DFT results

silicon dangling bond backed by one germanium, one oxygen and one silicon atom near the interface of HfO2/SiO2 on Si0.75Ge0.25(001) strained to the silicon lattice, 0.6 Å into the Si0.75Ge0.25 from interface 1, the upper (001) face of Si0.75Ge0.25 against SiO2, total charge 0, reaction: Si-F → bare Si + F in a nearby bond / RPBE + transition-state theory with a kT/h prefactor (remark: one path at one site in one model; the bonds that change differ from those named; a higher saddle may be missing; more than one step, with one saddle converged; not checked against measurements) / lg k_f at 125 °C, k_f in s⁻¹: -23.4 / lg k_f at 400 °C, k_f in s⁻¹: -8.3 / decimal log of the backward reaction rate in 1/s at 125 °C: 4.7 / decimal log of the backward reaction rate in 1/s at 400 °C: 8.3